- bare Mo(110) surface relative to amorphous SiO2 with 4.1 OH nm⁻², initial uptake of TaCl5 after the inhibitor aniline (100 Pa; a layer with a one-molecule gap in each cell wherever it stays), precursor at 10 Pa: transition-state theory on r2SCAN+rVV10 (no better than guessing on published processes) (remark: this method missed its lab check on sticking probabilities; first steps on ideal surfaces, not a film's selectivity; one patch of a glass that a learned potential made; the slab has a lower form; this approach missed its lab check on selectivity; uptake on Mo(110) may be too high) log10 of the uptake rate on Mo(110) over that on SiO2 (250 °C) 0.0, log10 of the uptake rate on Mo(110) over that on SiO2 (400 °C) 0.2, log10 of the uptake rate on Mo(110) over that on SiO2 (550 °C) 0.4
- the gas-phase dissociative ionization e⁻ + Rh(thd) → Rh + thd⁺ (rearranged) + 2 e⁻, thd: 2,2,6,6-tetramethyl-3,5-heptanedionato: r2SCAN-D4//ωB97X-D3(BJ) (remark: not checked against measurements; a ground state's spin is unsure; an atom's spin-orbit lowering may be too small) thermochemical threshold energy at 0 K 9.54 eV
- Si–O bond rupture in the Si(NH2)3-OSiH3 cluster model of silicon oxynitride on reaction with H2O in aqueous medium, 3 further explicit waters, in pure water, associative path: DLPNO-CCSD(T)/CBS//B3LYP-D4 plus ωB97M-V/SMD solvation (remark: this method missed its lab check) Gibbs energy of the fourth transition state relative to the separated reactants (Si-O forms, 25 °C) 59.0 kJ/mol, Gibbs energy of the fourth intermediate relative to the separated reactants (adduct, 25 °C) -10.0 kJ/mol, Gibbs energy of the fifth transition state relative to the separated reactants (Si-O breaks, 25 °C) 39.0 kJ/mol, Gibbs energy of the product complex relative to the separated reactants (25 °C) -13.8 kJ/mol
- hydroxylated monoclinic ZrO2(-111) facet bearing 4.5 bridging OH groups per square nanometer, reaction O-H* + Ru(EtCp)2 → O-Ru(EtCp)* + EtCpH (Ru(EtCp)2 = bis(ethylcyclopentadienyl)ruthenium) at a full inhibitor layer of acetic acid (bound by AcOH + OH* → C2H3O2* + H2O; 4.5 per nm²), less one molecule per cell,, 1.33 nm² cell, gas at 10 Pa: transition-state theory on optB88-vdW//r2SCAN+rVV10 (remark: not checked against measurements; with estimated vibrations) log10 of the net rate per site in s⁻¹, ignoring competing reactions (150 °C) -21.3, log10 of the net rate per site in s⁻¹, ignoring competing reactions (250 °C) -17.3, log10 of the net rate per site in s⁻¹, ignoring competing reactions (350 °C) -14.8
- 4H-SiC [P63mc], Ti on C's site, on the 2b site with 4 Si neighbours at a mean 1.88 Å: r²SCAN (remark: this charge state isn't settled) distance from the Ti atom to its nearest neighbour, Si (charge 0) 2.20 Å, displacement of the Ti atom from the lattice site (charge 0) 1.27 Å
- gaseous NHCl, name: chlorohydridonitrogen: r2SCAN-D4//ωB97X-D3(BJ) (remark: not checked against measurements; a ground state's spin is unsure) adiabatic ionization energy 10.36 eV
- amorphous InGaZnO4 bearing 6.9 OH groups per square nanometer, surface O atom (bonded to 2 Zn, and to Ti of the adsorbate; 0.3 Å below the adsorbate-free surface's top heavy atom) beside intact adsorbed TiCl4, coverage 0.86 per nm²: r2SCAN+rVV10 (remark: one small patch, and a learned potential made the glass; the surface is metastable, as it has a lower form; a bond of the surface opens) shortest bond length O-Zn 1.98 Å, longest bond length O-Zn 2.24 Å, bond length O-Ti (to the adsorbate) 1.69 Å
- SiMe3(NEt2) adsorbed on Si(100)-(2×1), with one OH and one H on each dimer, and every OH on the same side of the row, coverage 0.85 per nm², intact: RPBE-D3//r2SCAN+rVV10 (remark: not checked against measurements) adsorption energy (negative if bound) -0.77 eV
- single gas-phase pair of neutral S and Te atoms, lowest electronic state found, the interaction energy over the bare nuclei's repulsion: scalar-relativistic r2SCAN (remark: not checked against measurements) screening function (0.25 Å apart) 0.182, screening function (0.3 Å apart) 0.146, screening function (0.35 Å apart) 0.116, screening function (0.45 Å apart) 0.0762, screening function (0.5 Å apart) 0.0633, screening function (0.6 Å apart) 0.0453
- α-quartz silicon(IV) oxide, nearest-neighbor As_Si–F_i pair, charge +1, spin 1/2, about C1 symmetry, nucleus: As with 4 O at 1.68 to 1.69 Å, part of the defect, 2.35 Å from the atom with the most spin: r2SCAN on HSE06 geometries (remark: the isotropic part lacks core polarization; in a test radical the isotropic part was over 25% off the all-electron value) isotropic ⁷⁵As hyperfine coupling a -10.6 MHz, axial ⁷⁵As hyperfine coupling b (A∥ = a + 2b) -0.92 MHz
- amorphous HfO2 surface with 6.7 F atoms per nm², reaction F* + SiMe3(NMe2) → NMe2* + SiMe3F (SiMe3(NMe2) = (dimethylamino)trimethylsilane), 1.19 nm² cell: HSE06-D3(BJ)//r2SCAN+rVV10 (remark: not checked against measurements; one patch of a glass that a learned potential made; the slab has a lower form) reaction energy (from the separated reactants to the adsorbed products) -0.50 eV, reaction energy (from the separated reactants to the separated products) -0.02 eV, desorption energy of the gaseous product 0.48 eV
- Ru(CH3CH)* → Ru* + CH3CH* on the Ru(10-11) surface: harmonic transition-state theory on r2SCAN+rVV10//rev-vdW-DF2 (remark: the same calculation in rev-vdW-DF2 missed its lab check on barriers; an earlier saddle may be higher) log10 of the forward rate constant in s⁻¹ (200 °C) 10.0, log10 of the forward rate constant in s⁻¹ (300 °C) 10.5, log10 of the forward rate constant in s⁻¹ (400 °C) 10.9, log10 of the backward rate constant in s⁻¹ (300 °C, per site at unit coverages) 8.1
- bare cubic TaN(100), distorted, reaction H2 → H* + H* (on the surface's metal atoms), 1.54 nm² cell: r2SCAN+rVV10 (remark: not checked against measurements; a structure isn't fully relaxed; the ideal slab's distortion is peculiar to this cell) reaction energy (from the separated reactants to the adsorbed products) -1.17 eV
- bare β-Si3N4(0001), surface Si atom (bonded to H and 3 N; 0.2 Å below the adsorbate-free surface's top heavy atom; one of 2 alike) beside reacted SiH4 (split into SiH3 (on N and Si) and H (on Si)), coverage 0.67 per nm²: HSE06 ΔSCF on r2SCAN+rVV10 geometries (remark: its lab check passed, but had no case like this; the surface is metastable, as it has a lower form; other products may be lower) core-level Si 2p3/2 binding energy (from the vacuum level of the adsorbate-free surface, calibrated to one measured line) 107.25 eV, core-level Si 2p3/2 binding-energy shift (relative to the substrate's own line) 0.44 eV
- an interstitial O2 molecule in amorphous Ga2O3, charge 0, as a triplet O2 molecule, with O bonded to no metal, and O bonded to no metal: r²SCAN (remark: a learned potential made the glass) O-O bond length 1.204 Å, highest harmonic wavenumber of the defect's atoms, with the host held 1610 cm-1, mean Bader charge of that O -0.03 e
- amorphous In-Ga-Zn oxide (In:Ga:Zn = 2:1:1), In atom (bonded to 5 O; 2.98 Å from the defect) at interstitial H (charge +1; as a hydroxyl; nearest metals In at 2.6 Å, In at 2.8 Å, In at 2.8 Å, In at 3.0 Å and Ga at 3.1 Å): LAK on r2SCAN geometries (remark: such values missed their lab check, which had only other elements; a learned potential made the glass) quadrupole coupling C_Q of ¹¹⁵In -192 MHz
- In in place of one Rh atom in the top plane of the stepped Rh(211) surface: BEEF-vdW on rescaled rev-vdW-DF2 geometries (remark: the same calculation in rev-vdW-DF2 missed its lab check on pure metals) substitution energy (In taken from gaseous InH3 minus 3/2 H2, Rh returned to solid Rh) -3.90 eV, segregation energy (from the like site 4.5 Å deep, negative if this site is favored) -1.73 eV
- Ruddlesden-Popper Ba3Ti2O7, (001) film at -2% biaxial strain, space group I4/mmm, the ideal Ruddlesden-Popper cell's axes a ≤ b: PBEsol (remark: the same calculation in PBEsol on the r2SCAN+rVV10 structure missed its lab check) optical permittivity along a 5.86, optical permittivity along b 5.86, optical permittivity along c 5.43
- Si substituting for Al at the Σ5 (310)[001] symmetric tilt grain boundary in CsCl-type IrAl, one solute atom per 0.85 nm²: PBEsol (remark: not checked against measurements) Rice-Wang change in the work of separation per solute atom (negative if embrittling) (solute at its most stable site on either fracture surface) -0.55 eV
- a-In–Ga–Zn–O with cation ratio In:Ga:Zn = 5:1:6, O atom (bonded to 2 In and 2 Zn; 3.48 Å from the defect) at an O vacancy holding two H (charge 0; as two H on metals; the missing O was bonded to 1 In, 1 Ga and 1 Zn; nearest metals Zn at 1.9 Å, Ga at 1.9 Å, In at 2.3 Å, Zn at 3.4 Å and Zn at 3.5 Å): LAK on r2SCAN geometries (remark: such values missed their lab check; a learned potential made the glass) quadrupole coupling C_Q of ¹⁷O 2.29 MHz
- the gas-phase dissociation CH3F⁺ → CH2F + H⁺: ωB97M-V//ωB97X-D3(BJ) (remark: not checked against measurements) dissociation energy at 0 K 5.44 eV
- clean TiN(100) surface, bis(tert-butylimido)bis(dimethylamido)molybdenum adsorbed on a full inhibitor layer of trimethoxy(propyl)silane (bound by Si(nPr)(OMe)3 → SiC5H13O2* + CH3O*; 1.7 per nm²), less one molecule per cell,, 1.78 nm² cell: transition-state theory on r2SCAN+rVV10 (remark: not checked against measurements; with estimated vibrations) Arrhenius activation energy of molecular desorption (250 °C) 1.29 eV, log10 of the prefactor of molecular desorption in s⁻¹ (250 °C) 24.2, log10 of the rate constant of molecular desorption in s⁻¹ (150 °C) 8.8, log10 of the rate constant of molecular desorption in s⁻¹ (250 °C) 11.8
- rutile (titanium(IV) oxide), B_Ti: r2SCAN with HSE06 band edges (remark: the host's gap is unsure; the carriers probably lie mostly on the host's atoms; this method missed its lab check) transition level above valence band (+3/-1) 0.76 eV, transition level below conduction band (+3/-1) 2.62 eV
- a-In–Ga–Zn–O with cation ratio In:Ga:Zn = 1:1:2, Ga atom (bonded to 4 O at 1.80 to 1.89 Å), defect-free, quenched sample 3: HSE06 on r2SCAN geometries (remark: such values missed their lab check; a learned potential made the glass) quadrupole coupling C_Q of ⁷¹Ga 17.1 MHz
- L12 LaSn3 [Pm-3m], r2SCAN structure: LAK + Boltzmann transport with a constant mean free path (remark: not checked against measurements) transverse orbital magnetoresistance Δρ/ρ (averaged over three axes, with field times mean free path at 100 T nm) 2.2 %, transverse orbital magnetoresistance Δρ/ρ (averaged over three axes, with field times mean free path at 1000 T nm) 49 %, longitudinal orbital magnetoresistance Δρ/ρ (averaged over three axes, with field times mean free path at 100 T nm) 1.5 %, longitudinal orbital magnetoresistance Δρ/ρ (averaged over three axes, with field times mean free path at 1000 T nm) 20 %
- In2O3 in the amorphous phase, In atom (bonded to 6 O; 3.84 Å from the defect) at interstitial H (charge +1; as a hydroxyl; nearest metals In at 2.9 Å, In at 2.9 Å, In at 2.9 Å, In at 3.1 Å and In at 3.1 Å): LAK on r2SCAN geometries (remark: such values missed their lab check, which had only other elements; a learned potential made the glass) quadrupole coupling C_Q of ¹¹⁵In 205 MHz
- CuAu-I ordered InGaAs2 [P-4m2], B migration by the interstitial mechanism, an ordered alloy, path: the lowest for long-range travel within one plane, charge +1: PBEsol (remark: not checked against measurements) migration barrier 0.98 eV, migration volume (positive if pressure raises the barrier) -0.1 Å³, slope of the migration barrier with tensile biaxial strain in the (001) plane 124 meV/%, slope of the migration barrier with tensile strain under uniaxial stress along [100] of the tetragonal cell (minimum over orientations) 32 meV/%, slope of the migration barrier with tensile strain under uniaxial stress along [100] of the tetragonal cell (maximum over orientations) 81 meV/%
- OH-terminated a-MoO3 (4.1 OH/nm²) as a model for molybdenum native oxide, reaction O-H* + Si(nPr)(OMe)3 → O-Si(nPr)(OMe)2* + MeOH (Si(nPr)(OMe)3 = trimethoxy(propyl)silane), 1.46 nm² cell, gas at 10 Pa: transition-state theory on r2SCAN+rVV10 (remark: this method missed its lab check on sticking probabilities; a lower path may exist; one patch of a glass that a learned potential made) Arrhenius activation energy of the reaction from the adsorbed state (250 °C) 0.99 eV, log10 of the prefactor of the reaction from the adsorbed state in s⁻¹ (250 °C) 11.9, log10 of the rate constant of the reaction from the adsorbed state in s⁻¹ (250 °C) 2.4, log10 of the reverse rate constant in s⁻¹ (250 °C) 4.2, log10 of the reaction probability per collision (250 °C) -7.6
- Ni replacing Si at the (111) twin boundary in NiSi with the MnP structure, one antisite atom per 1.14 nm²: r²SCAN (remark: not checked against measurements; the antisite atom relaxes over 1 Å off that site) segregation energy from a substitutional site in bulk NiSi (negative if bound) (most stable site) -0.94 eV
- Al(N(CH3)2)I* and I* formation from Al(N(CH3)2)I2* on the Al3Sc(111) surface terminated by aluminum and scandium: optB88-vdW//rev-vdW-DF2 (remark: the same calculation in rev-vdW-DF2 missed its lab check) activation barrier from the adsorbed reactant 0.11 eV, energy of the transition state relative to the gas-phase reactant -2.33 eV
- gaseous Ga(acac), name: (acetylacetonato)gallium: ωB97X-D3(BJ) zero-point energy 3.071 eV
- hydroxylated (10-10) surface of wurtzite ZnO (3.0 terminal OH/nm², 3.0 bridging OH/nm², 3.0 H2O/nm²), band of the O-H stretch of OH bonded to Zn (4 modes per cell), 1.3 nm² cell: rev-vdW-DF2 (remark: such values missed their lab check in r2SCAN+rVV10) harmonic wavenumber (intensity-weighted mean) 3679 cm-1